Computed values

Ti<sub>3</sub>TaSi<sub>4</sub> in Pmmm, As incorporated on the Si sublattice (As<sub>Si</sub>) (site 1 of 2), substituted fraction x = 1/16 / RPBE / density of electronic states g(E) within roughly 0.4 eV on either side of the Fermi level: 0.583 states/eV per atom
NaAlSi in P4/nmm, neutral H interstitial, under +0.75% of biaxial strain in the (001) plane, 24-atom cell / GGA-PBEsol / density of electronic states g(E) within roughly 0.4 eV on either side of the Fermi level: 0.175 states/eV per atom